First-principles data

Task: estimate the optB86b-vdW on r2SCAN geometries result for dissolved Ni in HfC in Fm-3m (rich limits set by the pure elements or spontaneous vacancies, ignoring other compounds) (remark: the same calculation in r2SCAN missed its lab check).
Answer: activation energy for C-vacancy-mediated diffusion at equilibrium under Hf-rich conditions, referenced to the most stable site 2.97 eV and Q (V_C mechanism, equilibrium, C-rich, from the most stable site) 4.39 eV